{"formula": "elemental silicon", "sg": "Fd-3m", "case": "ordered alloy formed by replacing 1 out of every 8 Si atoms with As, neutral Si7As cell of symmetry P-43m, in tension along [111], other stresses relaxed", "xc": "RPBE", "tensile Cauchy stress σ at a strain of 15% [GPa]": 11.8, "tensile Cauchy stress σ at a strain of 17.5% [GPa]": 12.4, "tensile Cauchy stress σ at a strain of 20% [GPa]": 12.6, "tensile Cauchy stress σ at a strain of 22.5% [GPa]": 12.5, "tensile Cauchy stress σ at a strain of 25% [GPa]": 12.0}
{"formula": "Cu", "sg": "Fm-3m", "case": "in uniaxial strain normal to (110), lateral lattice held", "xc": "RPBE", "remark": "past the first instability in r2SCAN", "tensile Cauchy stress σ at a strain of 24% [GPa]": 16.4, "tensile Cauchy stress σ at a strain of 24.8% [GPa]": 16.5, "tensile Cauchy stress σ at a strain of 25.5% [GPa]": 16.6, "tensile Cauchy stress σ at a strain of 26.2% [GPa]": 16.7, "tensile Cauchy stress σ at a strain of 27% [GPa]": 16.7, "tensile Cauchy stress σ at a strain of 27.8% [GPa]": 16.8}
{"formula": "Al", "sg": "Fm-3m", "case": "in tension along [100], other stresses relaxed", "xc": "DFT-PBEsol", "remark": "past the first instability in r2SCAN", "tensile Cauchy stress σ at a strain of 20% [GPa]": 10.8, "tensile Cauchy stress σ at a strain of 22.5% [GPa]": 11.6, "tensile Cauchy stress σ at a strain of 25% [GPa]": 12.3, "tensile Cauchy stress σ at a strain of 27.5% [GPa]": 12.8, "tensile Cauchy stress σ at a strain of 30% [GPa]": 13.1, "tensile Cauchy stress σ at a strain of 32.5% [GPa]": 13.3}
{"formula": "Ge", "sg": "Fd-3m", "case": "ordered alloy with Si on 1 of 8 Ge sites, neutral Ge7Si cell of symmetry P-43m, in tension along [111], other stresses relaxed", "xc": "DFT (r2SCAN)", "tensile Cauchy stress σ at a strain of 1% [GPa]": 1.57, "tensile Cauchy stress σ at a strain of 2.5% [GPa]": 3.78, "tensile Cauchy stress σ at a strain of 5% [GPa]": 7.09, "tensile Cauchy stress σ at a strain of 7.5% [GPa]": 9.97, "tensile Cauchy stress σ at a strain of 10% [GPa]": 12.2, "tensile Cauchy stress σ at a strain of 12.5% [GPa]": 13.9}
{"formula": "AlN", "sg": "P63mc", "case": "ordered alloy with Ga on 1 of 6 Al sites, wurtzite structure, neutral Al5GaN6 cell of symmetry P31m, in tension along [0001], other stresses relaxed", "xc": "DFT (r2SCAN)", "tensile Cauchy stress σ at a strain of 1% [GPa]": 3.61, "tensile Cauchy stress σ at a strain of 2.5% [GPa]": 9.13, "tensile Cauchy stress σ at a strain of 5% [GPa]": 18.3, "tensile Cauchy stress σ at a strain of 7.5% [GPa]": 26.7, "tensile Cauchy stress σ at a strain of 10% [GPa]": 33.9, "tensile Cauchy stress σ at a strain of 12.5% [GPa]": 38.9}
{"formula": "GaAs", "sg": "F-43m", "case": "in uniaxial strain normal to (100), lateral lattice held", "xc": "RPBE", "tensile Cauchy stress σ at a strain of 18% [GPa]": 12.3, "tensile Cauchy stress σ at a strain of 21% [GPa]": 13.4, "tensile Cauchy stress σ at a strain of 24% [GPa]": 14.2, "tensile Cauchy stress σ at a strain of 27% [GPa]": 14.8, "tensile Cauchy stress σ at a strain of 30% [GPa]": 15.1, "tensile Cauchy stress σ at a strain of 33% [GPa]": 15.2}
{"formula": "elemental iron", "sg": "Im-3m", "case": "in tension along [111], other stresses relaxed", "xc": "RPBE", "remark": "functionals differ widely for this metal; past the first instability in PBEsol", "tensile Cauchy stress σ at a strain of 25% [GPa]": 24.3, "tensile Cauchy stress σ at a strain of 27.5% [GPa]": 24.6, "tensile Cauchy stress σ at a strain of 30% [GPa]": 24.6, "tensile Cauchy stress σ at a strain of 32.5% [GPa]": 24.4, "tensile Cauchy stress σ at a strain of 35% [GPa]": 24.1, "tensile Cauchy stress σ at a strain of 37.5% [GPa]": 23.6}
{"formula": "TiN", "sg": "Fm-3m", "case": "in tension along [210], other stresses relaxed", "xc": "DFT (r2SCAN)", "remark": "past the first instability in r2SCAN", "tensile Cauchy stress σ at a strain of 12.5% [GPa]": 36.3, "tensile Cauchy stress σ at a strain of 15% [GPa]": 37.5, "tensile Cauchy stress σ at a strain of 17.5% [GPa]": 37.3, "tensile Cauchy stress σ at a strain of 20% [GPa]": 35.9}
{"formula": "GaN", "sg": "P63mc", "case": "ordered alloy with Fe on 1 of 8 Ga sites, wurtzite structure, neutral Ga7FeN8 cell of symmetry P3m1, in tension along [0001], other stresses relaxed", "xc": "RPBE", "tensile Cauchy stress σ at a strain of 1% [GPa]": 2.86, "tensile Cauchy stress σ at a strain of 2.5% [GPa]": 7.13, "tensile Cauchy stress σ at a strain of 5% [GPa]": 13.8, "tensile Cauchy stress σ at a strain of 7.5% [GPa]": 19.6, "tensile Cauchy stress σ at a strain of 10% [GPa]": 23.9, "tensile Cauchy stress σ at a strain of 12.5% [GPa]": 25.9}
{"formula": "SiC", "sg": "F-43m", "case": "in tension along [110], other stresses relaxed", "xc": "DFT-PBEsol", "tensile Cauchy stress σ at a strain of 30% [GPa]": 53.3, "tensile Cauchy stress σ at a strain of 32.5% [GPa]": 53.2, "tensile Cauchy stress σ at a strain of 35% [GPa]": 52.4}
{"formula": "nickel monoaluminide", "sg": "Pm-3m", "case": "under a constant hydrostatic pressure of 8 GPa, in tension along [100], other stresses relaxed, stress and strain counted from the hydrostatic state", "xc": "DFT (r2SCAN)", "remark": "past the first instability in r2SCAN", "tensile Cauchy stress σ at a strain of 70% [GPa]": 52.4}
{"formula": "tantalum(III) nitride", "sg": "Fm-3m", "case": "in tension along [111], other stresses relaxed", "xc": "RPBE", "remark": "in r2SCAN the structure is unstable, or nearly so, even before it's strained", "tensile Cauchy stress σ at a strain of 15% [GPa]": 18.6, "tensile Cauchy stress σ at a strain of 17.5% [GPa]": 24.7, "tensile Cauchy stress σ at a strain of 20% [GPa]": 32.3, "tensile Cauchy stress σ at a strain of 22.5% [GPa]": 40.4, "tensile Cauchy stress σ at a strain of 25% [GPa]": 48.5, "tensile Cauchy stress σ at a strain of 27.5% [GPa]": 56.2}